Simulation summary

Calculations on the gas-phase protolysis Zr(CH3O)3Cl + CH3OH → Zr(CH3O)4 + HCl with ωB97X-D3(BJ) yield a Zr–Cl bond distance (reacting bond, first reactant) of 2.39 Å, a Mayer bond order of the reacting Zr-Cl bond in the first reactant of 0.92, a Hirshfeld stockholder charge of the first reactant's zirconium atom of 0.81 e, a H–O bond length (reacting bond, second reactant) of 0.96 Å and a Mayer's bond order for the reacting hydrogen-oxygen bond in the second-listed reactant of 0.98.